Calculations on the reaction N-H* + SiHCl3 → N-SiHCl2* + HCl on non-crystalline Si₃N₄ with 4.3 surface NH₂ and 4.3 surface NH per square nanometer (1.16 nm² supercell, gas pressure 10 Pa) with transition-state theory on r²SCAN+rVV10 (remark: not checked against measurements; its edge-sharing tetrahedra may be unusually reactive; one patch of a glass that a learned potential made; the adsorbed by-product has given its proton to another atom; the slab has a lower form) yield an Arrhenius desorption energy E_des of the gaseous product, T = 250 °C of 0.72 eV, a log10 A (s⁻¹) for desorption of the gaseous product at 250 °C of 16.5 and a log10(k_des/s⁻¹) of the gaseous product at 250 °C of 9.5. Calculations on the reaction Mo(CO)6 → Mo(CO)5* + CO at a full inhibitor layer of 1,3-dimethylimidazol-2-ylidene (bound by IMe + H* → C5H9N2*; 0.7 per nm²) on amorphous SiO₂ film surface with an areal OH density of 4.1/nm² (1.45 nm² supercell, gas pressure 10 Pa) with transition-state theory on rev-vdW-DF2//r²SCAN+rVV10 (remark: not checked against measurements; one patch of a glass that a learned potential made; the slab has a lower form; with estimated vibrations) yield an Arrhenius desorption energy E_des of the gaseous product, T = 250 °C of 0.11 eV and a log10(k_des/s⁻¹) of the gaseous product at 250 °C of 12.5. Calculations on the reaction O-H* + TiCl4 → O-TiCl3* + HCl on amorphous HfO₂ film surface with an areal OH density of 6.7/nm² (1.19 nm² supercell, gas pressure 10 Pa) with transition-state theory on HSE06-D3(BJ)//r²SCAN+rVV10 (remark: not checked against measurements; one patch of a glass that a learned potential made) yield an Arrhenius desorption energy E_des of the gaseous product, T = 250 °C of 0.21 eV and a log10(k_des/s⁻¹) of the gaseous product at 250 °C of 12.6. With transition-state theory on HSE06-D3(BJ)//r²SCAN+rVV10, we obtain for the reaction C5H13O3Si* + H* → C5H14O3Si at a full inhibitor layer of trimethoxy(propyl)silane (bound by Si(nPr)(OMe)3 + H* → SiC5H13O2* + CH4O; 1.6 per nm²) on amorphous Ta₂O₅ film surface with an areal OH density of 4.7/nm² (cell footprint 1.27 nm²) (remark: r2SCAN+rVV10 missed its lab check on layers' densities and losses; one patch of a glass that a learned potential made; other bonds change too; the slab has a lower form) an Arrhenius desorption energy E_des of the gaseous product, T = 250 °C of 1.88 eV and a log10(k_des/s⁻¹) of the gaseous product at 250 °C of 3.0. With transition-state theory on ωB97M-V//r²SCAN+rVV10, we obtain for the reaction [C2H3O2]* + Ru(tmm)(CO)3 → [C2H3O2]Ru(tmm)(CO)2* + CO (Ru(tmm)(CO)3 = tricarbonyl(trimethylenemethane)ruthenium) at a full inhibitor layer of acetic acid (bound by AcOH + OH* → C2H3O2* + H2O; 5.4 per nm²), less one molecule per cell, on amorphous Al₂O₃ film surface with an areal OH density of 7.2/nm² (1.11 nm² supercell, gas pressure 10 Pa) (remark: not checked against measurements; one patch of a glass that a learned potential made; the reference layer relaxed to a lower form; the slab has a lower form; with estimated vibrations) an Arrhenius desorption energy E_des of the gaseous product, T = 250 °C of 0.26 eV and a log10(k_des/s⁻¹) of the gaseous product at 250 °C of 12.6. With transition-state theory on optB88-vdW//r²SCAN+rVV10, we obtain for the reaction [C4H3N]H* + MoCl5 → [C4H3N]MoCl4* + HCl at a full inhibitor layer of pyrrole (bound by pyrrole → C4H4N* + ½ H2; 4.7 per nm²) on bare W(110) surface (1.48 nm² supercell, gas pressure 10 Pa) (remark: not checked against measurements; each molecule is taken to wait as the bound ion; the separated products may be too high; with estimated vibrations) an Arrhenius desorption energy E_des of the gaseous product, T = 400 °C of 0.40 eV and a log10(k_des/s⁻¹) of the gaseous product at 400 °C of 13.0. With transition-state theory on r²SCAN+rVV10, we obtain for the reaction C5H9O2* + H2O → tBuCOOH + OH* at a full inhibitor layer of pivalic acid (bound by tBuCOOH → C5H9O2* + ½ H2; 3.4 per nm²) on bare Cu(111) (1.48 nm² cell, gas at 10 Pa) (remark: this method missed its lab check on layers' densities and losses) an Arrhenius desorption energy E_des of the gaseous product, T = 250 °C of 0.98 eV, a log10 A (s⁻¹) for desorption of the gaseous product at 250 °C of 17.8 and a log10(k_des/s⁻¹) of the gaseous product at 250 °C of 8.4. Calculations on the reaction N-H* + PCl3 → N-PCl2* + HCl on amorphous Si₂N₂O substrate exposing 1.7 NH₂, 3.4 OH and 3.4 NH sites per square nanometer (1.18 nm² supercell, gas pressure 10 Pa) with transition-state theory on HSE06-D3(BJ)//r²SCAN+rVV10 (remark: not checked against measurements; its edge-sharing tetrahedra may be unusually reactive; one patch of a glass that a learned potential made; the adsorbed by-product has given its proton to another atom; the slab has a lower form) yield an Arrhenius desorption energy E_des of the gaseous product, T = 250 °C of 0.61 eV and a log10(k_des/s⁻¹) of the gaseous product at 250 °C of 10.6. Calculations on the reaction O-H* + HfCp2Cl2 → O-Hf(C5H5)2Cl* + HCl (HfCp2Cl2 = dichlorobis(cyclopentadienyl)hafnium) on amorphous TiO₂ film surface with an areal OH density of 4.1/nm² (1.46 nm² supercell, gas pressure 10 Pa) with transition-state theory on rev-vdW-DF2//r²SCAN+rVV10 (remark: not checked against measurements; one patch of a glass that a learned potential made) yield an Arrhenius desorption energy E_des of the gaseous product, T = 250 °C of 0.50 eV and a log10(k_des/s⁻¹) of the gaseous product at 250 °C of 10.4. With transition-state theory on r²SCAN+rVV10, we obtain for the reaction Ru(EtCp)2 → C14H17Ru* + H* (by C-H scission, and then H2O leaves to the gas, taking the surface's OH with it; Ru(EtCp)2 = bis(ethylcyclopentadienyl)ruthenium) on Cu₂O(100) with 5.6 bridging OH per 100 Å² (model for the native oxide on copper) (1.43 nm² supercell, gas pressure 10 Pa) (remark: not checked against measurements) an Arrhenius desorption energy E_des of the gaseous product, T = 250 °C of 0.47 eV, a log10 A (s⁻¹) for desorption of the gaseous product at 250 °C of 16.5 and a log10(k_des/s⁻¹) of the gaseous product at 250 °C of 11.9. Calculations on the reaction C2H5S* + H2 → EtSH + H* at a full inhibitor layer of ethanethiol (bound by EtSH → C2H5S* + ½ H2; 5.9 per nm²) on bare Mo(110) surface (1.54 nm² supercell, gas pressure 10 Pa) with transition-state theory on optB88-vdW//r²SCAN+rVV10 (remark: r2SCAN+rVV10 missed its lab check on layers' densities and losses; with estimated vibrations) yield an Arrhenius desorption energy E_des of the gaseous product, T = 250 °C of 0.70 eV and a log10(k_des/s⁻¹) of the gaseous product at 250 °C of 11.3.